Simulation summary

| Formula | Case | Method | Remark | Quadrupole coupling C_Q of ¹¹⁵In [MHz] |
|---|---|---|---|---|
| amorphous InGaZnO4 cooled from the melt at 3 K/ps | In atom (bonded to 6 O; to 5 O without the defect; 3.75 Å from the defect) at an O vacancy (charge +2; the missing O was bonded to 1 In, 1 Ga and 1 Zn; nearest metals Ga at 2.2 Å, In at 2.3 Å, Zn at 2.3 Å, Zn at 2.7 Å and Zn at 3.2 Å) | HSE06 on r2SCAN geometries | such values missed their lab check, which had only other elements; a learned potential made the glass | 294 |